DFT results

With HSE06 on r²SCAN+rVV10 geometries, we obtain for non-polar orthorhombic (Pbcn) Hf0.75Zr0.25O2 with uncompensated vacancies on 3.12% of the O sites (zero stress, one Hf24Zr8O62 special quasirandom structure (SQS)) (remark: not checked against measurements) a total energy relative to the ferroelectric orthorhombic phase (Pca21) of 45.0 meV per formula unit.

Calculations on antipolar ZrO2 (orthorhombic, Pbca, No. 61) with cation-site occupancies of 12.5% Gd and 6.25% Ti and a compensating O-site vacancy fraction of 3.12% (zero stress, one Zr26Gd4Ti2O62 special quasirandom structure (SQS)) with r²SCAN+rVV10 (remark: not checked against measurements; the polar phase is strongly distorted) yield a total energy relative to the ferroelectric orthorhombic phase (Pca21) of 1.6 meV per formula unit.

With PBEsol, we obtain for tetragonal ZrO2 in P42/nmc with Al at 3.12% and Gd at 3.12% of the cation sites and O vacancies at 1.56% of the O sites for charge neutrality (zero stress, one Zr30AlGdO63 special quasirandom structure (SQS)) (remark: the same calculation in r2SCAN+rVV10 missed its lab check) a total energy relative to the ferroelectric orthorhombic phase (Pca21) of -8.8 meV per formula unit.

With r2SCAN, we obtain for O-deficient t-ZrO2 (P42/nmc) with 6.25% of O sites vacant and uncompensated (Zr32O60 supercell, zero stress) (remark: the same calculation in r2SCAN+rVV10 missed its lab check) a total energy relative to the ferroelectric orthorhombic phase (Pca21) of 8.3 meV per formula unit.

Calculations on centrosymmetric orthorhombic (Pbcn) Hf0.5Zr0.5O2 with Al dopants on 3.12% and Ta dopants on 3.12% of the metal sites (zero stress, one Hf15Zr15AlTaO64 special quasirandom structure (SQS)) with r2SCAN (remark: not checked against measurements) yield a total energy relative to the ferroelectric orthorhombic phase (Pca21) of 22.2 meV per formula unit.

With r²SCAN+rVV10, we obtain for monoclinic P21/c Hf0.5Zr0.5O2 with 12.5% cation-site Gd doping and 3.12% of O sites vacant for charge compensation (zero stress, one Hf14Zr14Gd4O62 special quasirandom structure (SQS)) (remark: not checked against measurements) a total energy relative to the ferroelectric orthorhombic phase (Pca21) of -11.5 meV per formula unit.

Calculations on tetragonal (P42/nmc) HfO2:La with La at a cation-site fraction of 6.25% and compensating V_O at an O-site fraction of 1.56% (zero stress, one Hf30La2O63 special quasirandom structure (SQS)) with PBEsol (remark: the same calculation in r2SCAN+rVV10 missed its lab check; the tetragonal cell is distorted, and is tetragonal only on average) yield a total energy relative to the ferroelectric orthorhombic phase (Pca21) of 27.5 meV per formula unit.

Calculations on Si-doped tetragonal Hf0.5Zr0.5O2 (P42/nmc) with 3.12% of the cation sites substituted (zero stress, one Zr16Hf15SiO64 special quasirandom structure (SQS)) with PBEsol (remark: the same calculation in r2SCAN+rVV10 missed its lab check) yield a total energy relative to the ferroelectric orthorhombic phase (Pca21) of 7.7 meV per formula unit.

Calculations on t-Hf0.5Zr0.5O2 (P42/nmc) (zero stress, one Hf16Zr16O64 special quasirandom structure (SQS)) with r2SCAN (remark: the same calculation in r2SCAN+rVV10 missed its lab check) yield a total energy relative to the ferroelectric orthorhombic phase (Pca21) of 56.4 meV per formula unit.

Calculations on monoclinic (P21/c) HfO2 with Nb on 12.5% of cation sites and N on 6.25% of anion sites (zero stress, one Hf28Nb4O60N4 special quasirandom structure (SQS)) with LDA (remark: not checked against measurements) yield a total energy relative to the ferroelectric orthorhombic phase (Pca21) of -61.6 meV per formula unit.

With r2SCAN, we obtain for layer-doped t-ZrO2 (P42/nmc, Ce cation fraction 12.5%, adjacent cation planes parallel to the polar phase's bc plane filled in succession) (Zr28Ce4O64 supercell, zero stress) (remark: the same calculation in r2SCAN+rVV10 missed its lab check) a total energy relative to the ferroelectric orthorhombic phase (Pca21) of 15.1 meV per formula unit.

Calculations on Al,F-codoped t-ZrO2 (P42/nmc) with 12.5% Al on the cation sublattice and 6.25% F on the anion sublattice (zero stress, one Zr28Al4O60F4 special quasirandom structure (SQS)) with r2SCAN (remark: the same calculation in r2SCAN+rVV10 missed its lab check; the polar phase is strongly distorted; a more distorted form of the stress-free polar phase is lower) yield a total energy relative to the ferroelectric orthorhombic phase (Pca21) of -26.4 meV per formula unit.

With PBEsol, we obtain for monoclinic ZrO2 (P21/c) alloyed with Sc and Nb at 3.12% and 3.12% of the metal sites, respectively (zero stress, one Zr30ScNbO64 special quasirandom structure (SQS)) (remark: not checked against measurements) a total energy relative to the ferroelectric orthorhombic phase (Pca21) of -53.4 meV per formula unit.

Calculations on tetragonal (P42/nmc) ZrO2 with Si on 6.25% of the cation sites, with the dopants filling adjacent cation planes in turn, normal to the polar phase's b axis (stress-free, Zr30Si2O64 cell) with HSE06 on r²SCAN+rVV10 geometries (remark: the same calculation in r2SCAN+rVV10 missed its lab check) yield a total energy relative to the ferroelectric orthorhombic phase (Pca21) of -77.4 meV per formula unit.

Calculations on antipolar orthorhombic (Pbca) Hf0.5Zr0.5O2 with In on 18.8% of the cation sites and compensating vacancies on 4.69% of the O sites (stress-free, one quasi-random Hf13Zr13In6O61 cell) with PBEsol (remark: not checked against measurements; the polar phase is strongly distorted; a more distorted form of the stress-free polar phase is lower) yield a total energy relative to the ferroelectric orthorhombic phase (Pca21) of -21.5 meV per formula unit.

With HSE06 on r²SCAN+rVV10 geometries, we obtain for monoclinic P21/c ZrO2 with 3.12% Si substitution on the cation sublattice and 1.56% uncompensated vacancies on the O sublattice (zero stress, one Zr31SiO63 special quasirandom structure (SQS)) (remark: not checked against measurements) a total energy relative to the ferroelectric orthorhombic phase (Pca21) of -47.4 meV per formula unit.